PBE run on In2GaAlAs4 [P-42m], on the lattice of In2GaAlSb4 finished: computed band gap = 0.00 eV